Calculated properties

Within scalar-relativistic Hartree-Fock, an isolated pair of neutral Mg and Pd atoms (lowest electronic state found, head-on collision, by centre-of-mass energy) (remark: not checked against measurements) is found to have a classical turning point at 1 eV of 1.911 Å, a classical turning point at 3 eV of 1.738 Å, a classical turning point at 10 eV of 1.495 Å, a classical turning point at 30 eV of 1.255 Å, a classical turning point at 100 eV of 0.988 Å and a classical turning point at 300 eV of 0.741 Å.

the gas-phase ion-pair formation e⁻ + Rh(EtCp)(C2H4) → Rh(EtCp)⁻ + C2H4⁺ + e⁻ was studied in PBE0-D3(BJ)//ωB97X-D3(BJ) (remark: not checked against measurements), where its thermodynamic energy threshold E_thr at 0 K equals 11.53 eV.